MnFe6Co (P4/mmm), P4/mmm chemical order, 100% hetero-pairs; MEAM (force field); relative energy taking the P4/mmm atomic ordering with 0% unlike-species pairs as zero: 8.791 meV per atom